Calculated properties

extra Si atom at an interstitial site near the SiO2/Si3N4 interface, a-Si3N4 at 6.6 Å from interface 2, charge state +4: 4 N, charge state -2: 1 H + 2 N + 1 Si by HISS (remark: one site in one model; includes a wider rearrangement of the stack; its rebonding leaves an atom further out short of a bond; the defect moves or rebonds away from this site; not converged with the cell's size; the same calculation in HSE06 missed its lab check) => E(+4/+2) − E_V, with E_V of amorphous Si3N4 1.23 eV